First-principles data

In-Sn compound In₅Sn (C2/m), (010) face, 5.1 Å film; PBEsol; mean distance to the nearest neighbour: 3.016 Å; distance between the film's outermost nuclei: 3.437 Å; shortest distance between two atoms: 2.983 Å
TiCu2, (001) film, about 9 Å thick (on the ordered crystal's own axes), with Si for the outermost Cu; LDA; density of states within about 0.2 eV of the Fermi level: 0.728 states/eV per atom